First-principles data

Q: What does AM05 give for Ge3Si13 (Cm) (-1% uniaxial strain along [100])?
A: The directionally averaged hole effective mass (harmonic mean) is 0.190 m_e.

Task: estimate the revPBE result for titanium orthosilicate (TiSiO₄) (C2) (remark: doubtful).
Answer: directionally averaged hole effective mass (harmonic mean) 3.008 m_e

Task: estimate the PBEsol result for MgZn₂S₂Se (Imm2).
Answer: directionally averaged hole effective mass (harmonic mean) 0.429 m_e, shear modulus (VRH average) 25.51 GPa, Hill-averaged Young's modulus 67.88 GPa, Poisson's ratio (Hill) 0.331 and longitudinal wave velocity of the polycrystalline aggregate 5.104 km s⁻¹

Task: estimate the PBEsol result for YAlO3 (R3) (remark: doubtful).
Answer: directionally averaged hole effective mass (harmonic mean) 1.211 m_e

Q: What does LDA give for brookite TiO2 (Pbca) (-3% uniaxial strain along [001])?
A: The directionally averaged hole effective mass (harmonic mean) is 1.503 m_e.
Experiment gives unstrained TiO2 (anatase, I41/amd) a hole mass of 0.8 m_e (298 K).

Q: What does PBE+D3 give for hexagonal gallium phosphide?
A: The directionally averaged hole effective mass (harmonic mean) is 0.243 m_e.
Measurements on GaP (phase not stated) find a hole mass of 0.6 m_e (4 K).

Task: estimate the revTPSS result for KCaCO₃F (P-6m2) (-2% (0001) biaxial strain) (remark: doubtful).
Answer: directionally averaged hole effective mass (harmonic mean) 1.353 m_e

Task: estimate the PBEsol result for BaSr₂Sn₃O₉ (P4/mmm) (-3% (001) biaxial strain).
Answer: directionally averaged hole effective mass (harmonic mean) 1.292 m_e, strain-induced change in total energy 29.29 meV per atom and average in-plane stress (σ_xx + σ_yy)/2 (tensile > 0) -11.94 GPa